DFT results

| Crystal | Symmetry | Case | Method | E_rel (reference: Imm2 ordering, 40% unlike pairs) [meV/atom] |
|---|---|---|---|---|
| In2Ga2AlAs5 | F222 | Imm2 order with 0% unlike pairs | DFT (PBEsol) | 1.991 |